Calculated properties

Compound & Space group & Functional & Result \\
\hline
TiMo2 & #227 & r2SCAN & theoretical density 7.915 g/cm3; average nearest-neighbor distance 2.760 Å; lattice constant a 7.383 Å; mean distance d_avg of the 6 nearest atoms from the Mo site 2.610 Å \\
LaPt5P & #123 & r2SCAN & theoretical density 15.71 g/cm3; average nearest-neighbor distance 2.589 Å; lattice constant a 4.070 Å; unit-cell parameter c 7.306 Å; mean distance between the Pt site and its first-shell neighbors 2.881 Å \\
VTiCN & I41md & r2SCAN & theoretical density 5.587 g/cm3; average nearest-neighbor distance 2.057 Å; lattice constant a 4.193 Å; unit-cell parameter c 8.440 Å; mean distance d_avg of the 6 nearest atoms from the Ti site 2.102 Å \\
Mg4SnS3Se2 & #44 & PBEsol & theoretical density 3.908 g/cm3; average nearest-neighbor distance 2.652 Å; lattice constant a 3.804 Å; b-axis lattice constant 5.468 Å; unit-cell parameter c 19.21 Å; mean distance d_avg of the 6 nearest atoms from the Mg site 2.691 Å \\
W2Al2S7O & #44 & r2SCAN & theoretical density 4.915 g/cm3; average nearest-neighbor distance 2.143 Å; lattice constant a 6.579 Å; b-axis lattice constant 8.348 Å; unit-cell parameter c 8.146 Å; mean interatomic distance between oxygen and its 3 nearest neighbouring atoms 2.085 Å \\
ordered In0.25Al0.75As0.75P0.25 & #6 & r2SCAN & theoretical density 3.986 g/cm3; average nearest-neighbor distance 2.447 Å; lattice constant a 6.645 Å; b-axis lattice constant 4.038 Å; unit-cell parameter c 7.010 Å; conventional unit cell angle β 90.07 deg \\
AgBiSTe & R3m & r2SCAN & theoretical density 7.682 g/cm3; average nearest-neighbor distance 2.879 Å; lattice constant a 4.221 Å; unit-cell parameter c 20.03 Å; mean distance d_avg of the 3 nearest atoms from the Ag site 2.770 Å \\
BaZrRhAl & #216 & r2SCAN & theoretical density 7.110 g/cm3; average nearest-neighbor distance 3.007 Å; lattice constant a 6.944 Å; mean distance d_avg of the 8 nearest atoms from the Ba site 3.007 Å \\
LiGaSTe & #9 & PBEsol & theoretical density 4.064 g/cm3; average nearest-neighbor distance 2.404 Å; lattice constant a 8.394 Å; b-axis lattice constant 8.432 Å; unit-cell parameter c 6.722 Å; conventional unit cell angle β 125.7 deg \\
TlSnI3 & R-3 & rVV10 & theoretical density 5.157 g/cm3; average nearest-neighbor distance 3.256 Å; lattice constant a 8.234 Å; mean distance between the I site and its first-shell neighbors 3.216 Å \\
Ba2SrCaTe4 & I4/mmm & r2SCAN & theoretical density 4.742 g/cm3; average nearest-neighbor distance 3.374 Å; lattice constant a 6.841 Å; unit-cell parameter c 13.66 Å; mean interatomic distance between strontium and its 6 nearest neighbouring atoms 3.455 Å; mean interatomic distance between calcium and its 6 nearest neighbouring atoms 3.382 Å \\
Mg3Hf3Ni5Pd & Cmm2 & r2SCAN & theoretical density 8.943 g/cm3; average nearest-neighbor distance 2.667 Å; lattice constant a 4.455 Å; b-axis lattice constant 13.38 Å; unit-cell parameter c 6.284 Å; mean interatomic distance between palladium and its 14 nearest neighbouring atoms 2.927 Å \\